With PBEsol, we obtain for CrPoI in P2_1/m a magnetisation μ_0M calculated with the PBEsol functional of 0.00 T.